DFT-r2SCAN run on B2 FeCo finished: √⟨v_F²⟩ = 8.49 10⁵ m/s, intraband plasma frequency for a-axis polarisation = 7.20 eV, unscreened plasma frequency along b = 7.20 eV, ωp,c = 7.20 eV